TASK on r2SCAN geometries predicts that F-43m GaAs containing 3.4×10²⁰ cm⁻³ of Ge_Ga defects (1.56% of Ga sites) (neutral dopants in a periodic supercell, undoped r2SCAN lattice parameters, without SOC) (remark: the same calculation in HSE06 missed its lab check) has a computed band-gap change ΔE_g for jellium electron doping of the pure host to the same carrier concentration of -0.006 eV.
HSE06 on r2SCAN geometries predicts that bulk ZnO (P63mc) in which lutetium occupies 6.25% of the zinc positions (impurity density 2.6×10²¹ cm⁻³) (neutral dopants in a periodic supercell, undoped r2SCAN lattice parameters, without SOC) (remark: this method missed its lab check) has a computed band-gap change ΔE_g for jellium electron doping of the pure host to the same carrier concentration of -0.273 eV, an upward shift of the absorption onset energy (pristine host, same electron density, uniform neutralising background) of 1.819 eV, a Drude effective mass of the pure host with as many conduction electrons on a homogeneous positive background of 0.531 m₀ and an intraband plasma frequency of the pure host at equal electron doping with a homogeneous neutralizing background of 2.62 eV.
TASK on r2SCAN geometries predicts that Si3Ge (space group P-4m2) with 4.17% of the Si atoms replaced by As (1.5×10²¹ cm⁻³) (ordered alloy, periodic array of neutral dopants, site beside 2 Si and 2 Ge, at the undoped r2SCAN lattice, site symmetry mm2, no spin-orbit coupling) (remark: the same calculation in HSE06 missed its lab check; another form is close in energy, and other methods may prefer it) has a computed band-gap change ΔE_g for jellium electron doping of the pure host to the same carrier concentration of -0.044 eV.
TASK on r2SCAN geometries predicts that F-43m SiGe containing 7.3×10²⁰ cm⁻³ of In_Si defects (3.12% of Si sites) (neutral dopants arranged periodically in an ordered alloy, fixed undoped r2SCAN cell, without spin-orbit interaction) (remark: the same calculation in HSE06 missed its lab check) has a computed change in E_g on adding as many holes to the undoped host in jellium of 0.018 eV, a m*_h,opt of the undoped host at matched carrier density with jellium compensation of 0.294 m₀ and an unscreened free-carrier plasma energy of the dopant-free host under p-type jellium doping to the same carrier concentration of 1.85 eV.
TASK on r2SCAN geometries predicts that F-43m InAs containing 6.6×10²⁰ cm⁻³ of Te_As defects (3.7% of As sites) (periodically arranged neutral impurities, cell dimensions from r2SCAN+rVV10 for the undoped crystal, no spin-orbit interaction) (remark: the same calculation in HSE06 missed its lab check) has a computed band-gap change ΔE_g for jellium electron doping of the pure host to the same carrier concentration of -0.023 eV.
r²SCAN gives GaN (P63mc) with S on 2.08% of the N sites (9.2×10²⁰ cm⁻³) (periodic array of neutral dopants, at the undoped r2SCAN lattice, no spin-orbit coupling) (remark: the same calculation in HSE06 missed its lab check) a computed band-gap change ΔE_g for jellium electron doping of the pure host to the same carrier concentration of -0.017 eV, an upward shift of the absorption onset energy (pristine host, same electron density, uniform neutralising background) of 1.316 eV, a Drude effective mass of the pure host with as many conduction electrons on a homogeneous positive background of 0.419 m₀ and an intraband plasma frequency of the pure host at equal electron doping with a homogeneous neutralizing background of 1.73 eV.
LAK on r2SCAN geometries gives 4H-SiC:N (P63mc, 0.781% of C sites, [N] = 3.8×10²⁰ cm⁻³) (neutral impurity under periodic boundary conditions, hexagonal-layer site surrounded by 4 Si, site-symmetry group 3m, cell held at the undoped r2SCAN lattice, without spin-orbit coupling) (remark: the same calculation in HSE06 missed its lab check; another form is close in energy, and other methods may prefer it) a computed band-gap change ΔE_g for jellium electron doping of the pure host to the same carrier concentration of -0.009 eV, a Drude effective mass of the pure host with as many conduction electrons on a homogeneous positive background of 0.421 m₀ and an intraband plasma frequency of the pure host at equal electron doping with a homogeneous neutralizing background of 1.11 eV.
r2SCAN on r2SCAN+rVV10 geometries gives 2H-stacked WS2 (P63/mmc) in which phosphorus substitutes for 1.56% of the sulfur atoms (impurity density 5.7×10²⁰ cm⁻³) (bulk layered material, ordered neutral dopants, lattice constants fixed at pristine r2SCAN+rVV10 values, SOC neglected) (remark: the same calculation in HSE06 missed its lab check) a computed change in E_g on adding as many holes to the undoped host in jellium of 0.007 eV, a m*_h,opt of the undoped host at matched carrier density with jellium compensation of 0.767 m₀ and an unscreened free-carrier plasma energy of the dopant-free host under p-type jellium doping to the same carrier concentration of 1.02 eV.
LAK on r2SCAN geometries predicts that heavily chlorine-doped In2O3 (Ia-3) with 4.17% oxygen-site substitution (1.9×10²¹ cm⁻³) (neutral dopants in a periodic supercell, undoped r2SCAN lattice parameters, without SOC) (remark: the same calculation in HSE06 missed its lab check) has a computed band-gap change ΔE_g for jellium electron doping of the pure host to the same carrier concentration of -0.014 eV, an upward shift of the absorption onset energy (pristine host, same electron density, uniform neutralising background) of 1.671 eV, a Drude effective mass of the pure host with as many conduction electrons on a homogeneous positive background of 0.462 m₀ and an intraband plasma frequency of the pure host at equal electron doping with a homogeneous neutralizing background of 2.39 eV.
LAK on r2SCAN geometries predicts that F-43m GaAs containing 3.4×10²⁰ cm⁻³ of Zn_Ga defects (1.56% of Ga sites) (neutral dopants in a periodic supercell, undoped r2SCAN lattice parameters, without SOC) (remark: the same calculation in HSE06 missed its lab check) has a computed change in E_g on adding as many holes to the undoped host in jellium of 0.000 eV, a blue shift of the absorption edge of the undoped host at the same hole concentration in jellium of 0.281 eV, a m*_h,opt of the undoped host at matched carrier density with jellium compensation of 0.411 m₀ and an unscreened free-carrier plasma energy of the dopant-free host under p-type jellium doping to the same carrier concentration of 1.07 eV.
HSE06 on r2SCAN geometries predicts that Sb-doped Ge (Fd-3m, 8.1×10²⁰ cm⁻³, 1.85 at.% substitutional Sb) (neutral dopants on a regular lattice, r2SCAN cell of the dopant-free crystal, SOC off, L valley used for the CBM) (remark: this method missed its lab check; the band edge that is followed isn't the host's outermost in this method) has a computed band-gap change ΔE_g for jellium electron doping of the pure host to the same carrier concentration of -0.035 eV.
TASK on r2SCAN geometries predicts that In-doped Si (Fd-3m, 2.3×10²⁰ cm⁻³, 0.463 at.% substitutional In) (neutral dopants in a periodic supercell, undoped r2SCAN lattice parameters, without SOC) (remark: the same calculation in HSE06 missed its lab check) has a computed change in E_g on adding as many holes to the undoped host in jellium of 0.005 eV, a m*_h,opt of the undoped host at matched carrier density with jellium compensation of 0.305 m₀ and an unscreened free-carrier plasma energy of the dopant-free host under p-type jellium doping to the same carrier concentration of 1.02 eV.
r²SCAN gives 4H-SiC (space group P6₃mc) in which B replaces 2.08% of the C atoms (1.0×10²¹ cm⁻³) (periodically repeated neutral dopants, k site coordinated by 4 Si, r2SCAN lattice constants of the pristine host, site symmetry 3m, no SOC) (remark: the same calculation in HSE06 missed its lab check; another form is close in energy, and other methods may prefer it) a computed change in E_g on adding as many holes to the undoped host in jellium of 0.025 eV, a m*_h,opt of the undoped host at matched carrier density with jellium compensation of 1.08 m₀ and an unscreened free-carrier plasma energy of the dopant-free host under p-type jellium doping to the same carrier concentration of 1.13 eV.
r²SCAN gives 3C-SiC (F-43m) with Al on 3.12% of the Si sites (1.5×10²¹ cm⁻³) (periodic array of neutral dopants, at the undoped r2SCAN lattice, no spin-orbit coupling) (remark: the same calculation in HSE06 missed its lab check) a computed change in E_g on adding as many holes to the undoped host in jellium of 0.039 eV, a m*_h,opt of the undoped host at matched carrier density with jellium compensation of 0.714 m₀ and an unscreened free-carrier plasma energy of the dopant-free host under p-type jellium doping to the same carrier concentration of 1.71 eV.
TASK on r2SCAN geometries predicts that F-43m GaAs containing 8.1×10²⁰ cm⁻³ of Sn_Ga defects (3.7% of Ga sites) (neutral dopants in a periodic supercell, undoped r2SCAN lattice parameters, without SOC) (remark: the same calculation in HSE06 missed its lab check) has a computed band-gap change ΔE_g for jellium electron doping of the pure host to the same carrier concentration of -0.015 eV.
r²SCAN gives Si3Ge (P-4m2) with P on 4.17% of the Si sites (1.5×10²¹ cm⁻³) (ordered alloy, periodic array of neutral dopants, site beside 4 Si, at the undoped r2SCAN lattice, site symmetry -42m, no spin-orbit coupling) (remark: the same calculation in HSE06 missed its lab check; another form is close in energy, and other methods may prefer it) a computed band-gap change ΔE_g for jellium electron doping of the pure host to the same carrier concentration of -0.006 eV.
r²SCAN gives InP (F-43m) with a substitutional tellurium concentration of 1.2×10²¹ cm⁻³ (6.25% of the phosphorus sublattice) (periodically arranged neutral impurities, cell dimensions from r2SCAN+rVV10 for the undoped crystal, no spin-orbit interaction) (remark: the same calculation in HSE06 missed its lab check) a computed band-gap change ΔE_g for jellium electron doping of the pure host to the same carrier concentration of -0.018 eV.
r²SCAN predicts that F-43m InAs containing 2.8×10²⁰ cm⁻³ of Ge_In defects (1.56% of In sites) (periodically arranged neutral impurities, cell dimensions from r2SCAN+rVV10 for the undoped crystal, no spin-orbit interaction) (remark: the same calculation in HSE06 missed its lab check) has a computed band-gap change ΔE_g for jellium electron doping of the pure host to the same carrier concentration of -0.004 eV.
TASK on r2SCAN geometries gives F-43m InP containing 3.1×10²⁰ cm⁻³ of Se_P defects (1.56% of P sites) (periodically arranged neutral impurities, cell dimensions from r2SCAN+rVV10 for the undoped crystal, no spin-orbit interaction) (remark: the same calculation in HSE06 missed its lab check) a computed band-gap change ΔE_g for jellium electron doping of the pure host to the same carrier concentration of -0.012 eV.
r²SCAN gives SnO2 (P42/mnm) with a substitutional antimony concentration of 1.1×10²¹ cm⁻³ (4.17% of the tin positions) (neutral dopants in a periodic supercell, undoped r2SCAN lattice parameters, without SOC) (remark: the same calculation in HSE06 missed its lab check) a computed band-gap change ΔE_g for jellium electron doping of the pure host to the same carrier concentration of -0.007 eV, an upward shift of the absorption onset energy (pristine host, same electron density, uniform neutralising background) of 1.483 eV, a Drude effective mass of the pure host with as many conduction electrons on a homogeneous positive background of 0.405 m₀ and an intraband plasma frequency of the pure host at equal electron doping with a homogeneous neutralizing background of 1.98 eV.
TASK on r2SCAN geometries gives Bi-substituted 3C-SiC (F-43m) at a doping level of 1.8×10²¹ atoms/cm³ (3.7% of Si lattice positions) (neutral dopants in a periodic supercell, undoped r2SCAN lattice parameters, without SOC) (remark: the same calculation in HSE06 missed its lab check) a computed band-gap change ΔE_g for jellium electron doping of the pure host to the same carrier concentration of -0.053 eV, a Drude effective mass of the pure host with as many conduction electrons on a homogeneous positive background of 0.354 m₀ and an intraband plasma frequency of the pure host at equal electron doping with a homogeneous neutralizing background of 2.64 eV.
TASK on r2SCAN geometries predicts that 3C-SiC (F-43m) with P on 6.25% of the C sites (3.0×10²¹ cm⁻³) (periodic array of neutral dopants, at the undoped r2SCAN lattice, no spin-orbit coupling) (remark: the same calculation in HSE06 missed its lab check) has a computed band-gap change ΔE_g for jellium electron doping of the pure host to the same carrier concentration of -0.087 eV, a Drude effective mass of the pure host with as many conduction electrons on a homogeneous positive background of 0.382 m₀ and an intraband plasma frequency of the pure host at equal electron doping with a homogeneous neutralizing background of 3.30 eV.
LAK on r2SCAN geometries gives β-Ga2O3 (C2/m) with F on 1.67% of the O sites (9.5×10²⁰ cm⁻³) (periodic array of neutral dopants, site beside 3 Ga (1 of them tetrahedral), at the undoped r2SCAN lattice, site symmetry m, no spin-orbit coupling) (remark: the same calculation in HSE06 missed its lab check; another form is close in energy, and other methods may prefer it) a computed band-gap change ΔE_g for jellium electron doping of the pure host to the same carrier concentration of -0.005 eV, an upward shift of the absorption onset energy (pristine host, same electron density, uniform neutralising background) of 1.024 eV, a Drude effective mass of the pure host with as many conduction electrons on a homogeneous positive background of 0.427 m₀ and an intraband plasma frequency of the pure host at equal electron doping with a homogeneous neutralizing background of 1.75 eV.
TASK on r2SCAN geometries gives bulk ZnO (P63mc) in which iodine occupies 6.25% of the oxygen positions (impurity density 2.6×10²¹ cm⁻³) (neutral dopants in a periodic supercell, undoped r2SCAN lattice parameters, without SOC) (remark: the same calculation in HSE06 missed its lab check) a computed band-gap change ΔE_g for jellium electron doping of the pure host to the same carrier concentration of -0.145 eV, an upward shift of the absorption onset energy (pristine host, same electron density, uniform neutralising background) of 1.833 eV, a Drude effective mass of the pure host with as many conduction electrons on a homogeneous positive background of 0.556 m₀ and an intraband plasma frequency of the pure host at equal electron doping with a homogeneous neutralizing background of 2.56 eV.
LAK on r2SCAN+rVV10 geometries predicts that 2H-MoSe2 (P63/mmc) with Nb on 3.12% of the Mo sites (5.0×10²⁰ cm⁻³) (bulk layered crystal, periodic array of neutral dopants, at the undoped r2SCAN+rVV10 lattice, no spin-orbit coupling) (remark: the same calculation in HSE06 missed its lab check) has a computed change in E_g on adding as many holes to the undoped host in jellium of 0.002 eV.
LAK on r2SCAN geometries predicts that Ge (Fd-3m) with Ga on 0.781% of the Ge sites (3.4×10²⁰ cm⁻³) (periodic array of neutral dopants, at the undoped r2SCAN lattice, no spin-orbit coupling, conduction band edge taken at L) (remark: the same calculation in HSE06 missed its lab check) has a computed change in E_g on adding as many holes to the undoped host in jellium of 0.002 eV, a blue shift of the absorption edge of the undoped host at the same hole concentration in jellium of 0.408 eV, a m*_h,opt of the undoped host at matched carrier density with jellium compensation of 0.279 m₀ and an unscreened free-carrier plasma energy of the dopant-free host under p-type jellium doping to the same carrier concentration of 1.30 eV.
LAK on r2SCAN geometries gives β-Ga2O3:Cl (C2/m, [Cl] = 6.3×10²⁰ cm⁻³, on 1.11% of O sites) (periodic array of neutral dopants, site beside 3 Ga (1 of them tetrahedral), at the undoped r2SCAN lattice, no spin-orbit coupling) (remark: the same calculation in HSE06 missed its lab check) a computed band-gap change ΔE_g for jellium electron doping of the pure host to the same carrier concentration of -0.003 eV, an upward shift of the absorption onset energy (pristine host, same electron density, uniform neutralising background) of 0.826 eV, a Drude effective mass of the pure host with as many conduction electrons on a homogeneous positive background of 0.393 m₀ and an intraband plasma frequency of the pure host at equal electron doping with a homogeneous neutralizing background of 1.49 eV.
LAK on r2SCAN geometries predicts that B-doped Ge (Fd-3m, 6.8×10²⁰ cm⁻³, 1.56 at.% substitutional B) (neutral dopants on a regular lattice, r2SCAN cell of the dopant-free crystal, SOC off, L valley used for the CBM) (remark: the same calculation in HSE06 missed its lab check) has a computed change in E_g on adding as many holes to the undoped host in jellium of 0.003 eV, a blue shift of the absorption edge of the undoped host at the same hole concentration in jellium of 0.592 eV, a m*_h,opt of the undoped host at matched carrier density with jellium compensation of 0.297 m₀ and an unscreened free-carrier plasma energy of the dopant-free host under p-type jellium doping to the same carrier concentration of 1.78 eV.
r²SCAN predicts that As-doped Si (Fd-3m, 2.3×10²⁰ cm⁻³, 0.463 at.% substitutional As) (neutral dopants in a periodic supercell, undoped r2SCAN lattice parameters, without SOC) (remark: the same calculation in HSE06 missed its lab check) has a computed band-gap change ΔE_g for jellium electron doping of the pure host to the same carrier concentration of -0.002 eV, a Drude effective mass of the pure host with as many conduction electrons on a homogeneous positive background of 0.308 m₀ and an intraband plasma frequency of the pure host at equal electron doping with a homogeneous neutralizing background of 1.01 eV.
TASK on r2SCAN geometries predicts that the P-4m2 phase of Si3Ge with indium substituted for 2.08% of its germanium atoms (2.5×10²⁰ dopants per cm³) (neutral dopants arranged periodically in an ordered alloy, fixed undoped r2SCAN cell, without spin-orbit interaction) (remark: the same calculation in HSE06 missed its lab check) has a computed change in E_g on adding as many holes to the undoped host in jellium of 0.006 eV, a m*_h,opt of the undoped host at matched carrier density with jellium compensation of 0.287 m₀ and an unscreened free-carrier plasma energy of the dopant-free host under p-type jellium doping to the same carrier concentration of 1.10 eV.
LAK on r2SCAN+rVV10 geometries predicts that 2H-stacked MoSe2 (P63/mmc) in which vanadium substitutes for 2% of the molybdenum atoms (impurity density 3.2×10²⁰ cm⁻³) (bulk layered material, ordered neutral dopants, lattice constants fixed at pristine r2SCAN+rVV10 values, SOC neglected) (remark: the same calculation in HSE06 missed its lab check) has a computed change in E_g on adding as many holes to the undoped host in jellium of 0.001 eV, a m*_h,opt of the undoped host at matched carrier density with jellium compensation of 0.945 m₀ and an unscreened free-carrier plasma energy of the dopant-free host under p-type jellium doping to the same carrier concentration of 0.686 eV.
r²SCAN predicts that SiGe (F-43m) with B on 3.12% of the Ge sites (7.3×10²⁰ cm⁻³) (ordered alloy, periodic array of neutral dopants, at the undoped r2SCAN lattice, no spin-orbit coupling) (remark: the same calculation in HSE06 missed its lab check) has a computed change in E_g on adding as many holes to the undoped host in jellium of 0.016 eV, a m*_h,opt of the undoped host at matched carrier density with jellium compensation of 0.318 m₀ and an unscreened free-carrier plasma energy of the dopant-free host under p-type jellium doping to the same carrier concentration of 1.78 eV.